crystal & symmetry & case & functional & remark & result & experiment \\
\hline
TaSnS4 & P2_1/m & nanosheet, layer count 2 & HSE06+D3(BJ) & - & theoretical bandgap 0.00 eV & - \\
GaGe3C3N & Pm & - & HSE & - & Hill shear modulus 151.2 GPa; polycrystalline Young's modulus (Hill) 360.4 GPa; Poisson's ratio (Hill) 0.192; theoretical Vickers hardness (H_v, empirical model) 22.83 GPa; longitudinal acoustic velocity (polycrystalline average) 8.153 km/s; polycrystalline shear wave velocity 5.035 km/s & - \\
chalcopyrite AIS & - & Ir_{In} center, on 1 of 8 sublattice sites & TASK & doubtful: the moment doesn't fit the electron count, so bands are partly filled on this k-mesh & theoretical maximum bandgap in the neighbourhood of the Fermi energy 0.256 eV; theoretical energy separation between the highest filled and lowest empty states 0.000 eV & undoped AgInS2 (chalcopyrite, I-42d): band gap 1.9 eV (298 K, low-temperature form) \\
HoPd2Si2 (100) & I4/mmm & 4.1 Å thick film & r²SCAN & doubtful: the cell isn't fully relaxed & work function φ 4.25 eV & - \\